Simulation summary

When C<sub>17</sub>H<sub>16</sub>N<sub>2</sub>O<sub>4</sub> (space group P-1) is calculated with r2SCAN+rVV10 shifted to the HSE06 gap, the n<sub>∞</sub> is 1.74, the high-frequency dielectric constant is 3.02, the n at 589 nm is 1.78, the double refraction at long wavelengths is 0.349, the Δn(589 nm) is 0.395 and the Abbe number V<sub>d</sub> is 24.